DFT results

At the LAK level, Zr6C5N [No. 164] shows a near-Fermi-level density of states (DOS, window half-width ≈ 0.4 eV) of 0.144 states/eV per atom. At the DFT-PBEsol level, anti-CdCl2-type Cs2O [No. 166] (pressurized to 2 GPa) shows a harmonic mean of the directional hole effective masses of 1.340 m_0.